1. a bilayer of GaSe-type GaInS2 (S-Ga-In-S from the bottom) on HfSe2 in AbC CaaC stacking, sites lettered from the bottom, anions in capitals, strained to a common lattice: r²SCAN+rVV10 (remark: not checked against measurements) energy relative to AbC AbbA stacking 78.28 meV per unit cell, interlayer distance between facing atomic planes 3.776 Å, potential step (top vacuum minus bottom vacuum) -283.5 mV
2. single Zn adatom on hydroxylated monoclinic HfO2(-111), with 2.3 terminal OH and 2.3 bridging OH per nm², adsorption only, no surface reaction: HSE06+D3(BJ)//r²SCAN+rVV10 (remark: the same calculation in r2SCAN+rVV10 missed its lab check) Eb = E_slab + E_atom − E_slab+atom 0.42 eV
3. regular Si-Si bond with added NH near the interface of SiO2 on relaxed Si0.25Ge0.75(001), at a depth of 0.7 Å in the Si0.25Ge0.75 from interface 2: r²SCAN (remark: one site in one model; a lower structure may be missing; not checked against measurements) BE relative to a free NH radical (positive = bound), charge state 0 initial and final 4.85 eV, binding energy of NH (positive for bound) referenced to the free NH radical, EF at the valence-band maximum of Si0.25Ge0.75 4.85 eV, NH binding energy vs. the free radical, positive when bound, EF at Si0.25Ge0.75 mid-gap 4.85 eV, NH removal energy to a free NH radical with EF at the Si0.25Ge0.75 conduction-band minimum 4.85 eV
4. (111) surface of silicon with every outermost atom terminated by a single chlorine atom, etch step (*Si)3SiCl + NH3(g) → (*Si)3Si(NH2) + HCl(g) (NH3 replacing Cl), simulation box with 1.15 nm² in-plane area: HSE06-D3(BJ)//r²SCAN+rVV10 with a CCSD(T) cluster correction (remark: r2SCAN+rVV10 missed its lab check on barriers) intrinsic activation barrier (referenced to the adsorbed reactants) 1.10 eV, TS energy relative to isolated reactants 0.98 eV, reverse barrier from the adsorbed products 0.81 eV, overall barrier height (greatest energy of any state above any preceding one, desorption steps included) 1.10 eV
5. reaction Al(C2H5)3I* → Al(C2H5)2I* + C2H5* on Al/Cu-terminated θ-CuAl2(101): optB88-vdW//rev-vdW-DF2 (remark: the same calculation in rev-vdW-DF2 missed its lab check; the surface itself rearranges; the barrier may be too low, as DFT didn't follow the whole path) activation energy from the adsorbed reactant 0.54 eV
6. amorphous In-Zn oxide (In:Zn = 2:1), O atom (bonded to 2 In and 2 Zn at 1.91 to 2.18 Å), defect-free, quenched sample 4: r²SCAN with semicore states (remark: such values missed their lab check; a learned potential made the glass) ¹⁷O quadrupolar coupling constant C_Q 1.76 MHz
7. GaAs, interstitial Pt atom (Pt_i), charge +1, spin 1/2, about C1 symmetry, nucleus: As with 4 Ga at 2.46 to 2.54 Å and 1 Pt at 2.62 Å, 4.28 Å from the atom with the most spin: HSE06 (remark: the isotropic part lacks core polarization; in a test radical the isotropic part was over 25% off the all-electron value) ⁷⁵As isotropic hfcc 0.06 MHz, ⁷⁵As anisotropic hyperfine constant b (A∥ = a + 2b) 17.6 MHz
8. amorphous InGaZnO4 of low density (4.75 g/cm³), O atom (bonded to 1 In, 1 Ga and 2 Zn; 3.11 Å from the defect) at two interstitial H from a split H2 (charge 0; as one H on metal and a hydroxyl; the metals nearest to either H are In at 1.7 Å, Zn at 2.4 Å, Zn at 2.4 Å, In at 2.8 Å and Zn at 3.4 Å): r²SCAN (remark: such values missed their lab check; a learned potential made the glass; the structure isn't a minimum in HSE06) ¹⁷O quadrupolar coupling constant C_Q -2.76 MHz, electric field gradient asymmetry parameter 0.53
9. corundum (Al2O3), Cl–F defect pair (Cl_O–F_O), charge +1, spin 1/2, about C1 symmetry, nucleus: Al with 5 O at 1.80 to 2.20 Å, with the most spin: HSE06 (remark: this charge is never the stable one; the isotropic part lacks core polarization) smallest-magnitude principal value of the ²⁷Al hyperfine tensor 615 MHz, intermediate-magnitude principal value of the ²⁷Al hyperfine tensor 615 MHz, principal ²⁷Al hyperfine coupling of largest magnitude 693 MHz
10. the reaction CH3CH2OH* → CH3CH2O* + H* on Ru(0001) precovered with 0.6 cymene per nm², 1.59 nm² cell, cymene: p-cymene: harmonic transition-state theory on rev-vdW-DF2 (remark: this method missed its lab check on clean surfaces' barriers; any barrier to entering the layer is left out) log10(sr) at 300 °C, with sr the reactive sticking coefficient without blocking by the layer -0.4
11. bare Mo(110), band of the C-H stretch of CH bonded to two C and two Mo (4 modes per cell) at the reacting site after the step RuCp2 → Ru(C5H5)* + C5H5*, 1.1 nm² cell: rev-vdW-DF2 (remark: the product may have lower forms) average interatomic distance in the bonds that stretch 1.095 Å
12. shorted thin-film capacitor of wurtzite-structured ZnO(0001) with N-terminated ZrN(111) as top and bottom electrodes, 8-cation-layer monodomain film, abrupt interfaces, NaCl-type ZrN strained to match: r²SCAN+rVV10 (remark: not checked against measurements; carriers spilled into the film in r2SCAN+rVV10, so barriers and fields reflect a pinned band edge, not the interface) electric field across the film thickness (negative when opposing the polarisation) -8.0 MV/cm
13. C in fcc Au at the Σ = 11 symmetric tilt boundary, GB plane (113), rotation axis [1-10], solute coverage of one atom per 0.71 nm²: r²SCAN (remark: this method missed its lab check) ΔE_seg for the lowest-energy segregation site, bulk Au interstitial reference (negative = attractive) -0.55 eV
14. XeF2 on a fluorinated bixbyite In2O3(111) slab with 3.4 F in bridging sites per nm², coverage 0.56 × 10¹⁴ cm⁻², molecular state: HSE06-D3//r²SCAN+rVV10 (remark: not checked against measurements; at best metastable, as a reacted form is lower in r2SCAN+rVV10) E_ads (negative for stable adsorption) -0.82 eV
15. short-circuited Ru(0001)/Hf0.5Zr0.5O2(111)/Ru(0001) capacitor with a polar Pca2_1 film, 6 cation planes thick, ordered alloy, hcp Ru strained to fit the film, abrupt single-domain model, polarization counted from cubic fluorite, with W in place of the metal of the electrode's first plane at its top interface, polarized away from the top interface, planes counted from the interface that the polarization points away from: r²SCAN+rVV10 (remark: not checked against measurements) DOS at the Fermi level in cation layer 1 0.098 per eV per cation, DOS at the Fermi level in cation layer 2 0.0046 per eV per cation, DOS at the Fermi level in cation layer 3 0.00025 per eV per cation, DOS at the Fermi level in cation layer 4 0.00034 per eV per cation, DOS at the Fermi level in cation layer 5 0.0063 per eV per cation, DOS at the Fermi level in cation layer 6 0.13 per eV per cation
16. an extra Br atom in amorphous Ti37Al27C36, in one cell, at the highest saddle of the easiest endless path, with nearby atoms Ti 2.43, Al 2.45, Al 2.52, Ti 2.77 Å away, without zero-point energy: PBEsol on rescaled r²SCAN geometries (remark: not checked against measurements; the glass itself settled at a site, which makes this unsure; a most stable site has a host atom moved to another place, and a lower one may have been missed; the chain of hops may not join up in DFT; for H in metallic glasses such barriers are mostly above the measured ones; a learned potential made the glass) activation energy for diffusion Qd 3.15 eV
17. a-GeSe2, one CO molecule: rev-vdW-DF2 on r²SCAN+rVV10 geometries (remark: not checked against measurements; a learned potential made the glass; in some cells a lower path may be missing, or counted from a lower form of the glass, or one of the path's saddles is unconfirmed, so the barrier may be too low, or what the saddle joins is unconfirmed, or the top is approximate, as no saddle converged) migration barrier from the lowest-energy site to the highest saddle point on the most favorable path through the glass, median across 5 simulation cells 0.79 eV
18. amorphous oxide of In and Zn in the atomic ratio 1:2, O atom (bonded to 1 In and 3 Zn at 1.96 to 2.18 Å), no defects, quench #5: r²SCAN with semicore states (remark: such values missed their lab check; a learned potential made the glass) ¹⁷O quadrupolar coupling constant C_Q 3.11 MHz
19. the aqueous cleavage of the Si-N bond of SiF3-N(SiH3)2 (a cluster model of silicon nitride) by HF, no further explicit waters, etchant at 1 mol/L, associative path: ωB97M-V/SMD//B3LYP-D4 (remark: this method missed its lab check; ωB97M-V's Si-N barriers are far below those from measured etch rates) gas-phase electronic contribution to the activation free energy at 25 °C 78.1 kJ/mol, implicit-solvent correction to the activation free energy at 25 °C -14.9 kJ/mol, ΔZPVE term in ΔG‡ (25 °C) 0.3 kJ/mol, thermal enthalpy part of the Gibbs energy barrier at 25 °C -2.5 kJ/mol, −TΔ‡S (25 °C) 35.2 kJ/mol
20. amorphous oxide of In and Ga in the atomic ratio 3:1, Ga atom (bonded to 4 O at 1.80 to 1.93 Å), no defects, quench #5: LAK on r²SCAN geometries (remark: such values missed their lab check; a learned potential made the glass) ⁷¹Ga C_Q 24.2 MHz
21. Ge(001)-(2×1) surface terminated with chlorine except at the reaction site, band of the rock of SiH3 bonded to Ge (2 modes per cell) at the reacting site after the step SiH4(g) → SiH3* + H* (at the two atoms of one dimer (bare Ge and bare Ge)), computational cell 2.6 nm² in area: GGA-PBEsol (remark: not checked against measurements; the product may have lower forms) IIR per cell (E ⊥ surface) 0.6 km/mol
22. reaction Ni(dmap)2* → Ni(dmap)* + dmap* on Ni/Si-terminated NiSi(111) precovered with 2.6 N(CH3)2 per nm², 1.54 nm² cell, dmap: 1-dimethylamino-2-propoxide: RPBE//rev-vdW-DF2 (remark: the layer rearranges into a higher form than its reference, and a lower one may exist; any barrier to entering the layer is left out) apparent activation barrier, referenced to the gas-phase reactant 0.58 eV
23. bare 4H-SiC(11-20), C atom (bonded to 3 H and O) of intact adsorbed MeOH, coverage 0.93 per nm²: r²SCAN+rVV10 (remark: at best metastable, as a reacted form is lower) length of the C–H bond 1.09 Å, length of the C–O bond 1.45 Å, height z (z = 0 at the top heavy atom of the adsorbate-free surface) 2.4 Å
24. clean Cu(111), C atom (bonded to 2 H, N and C) of intact adsorbed HNEtMe, surface coverage 1.14 nm⁻²: r²SCAN ΔSCF on r²SCAN+rVV10 geometries (remark: not checked against measurements) initial-state part of the C 1s shift (relative to C bonded to 2 H, N and C in gaseous HNEtMe, after adding the adsorbate-free surface's work function) 1.66 eV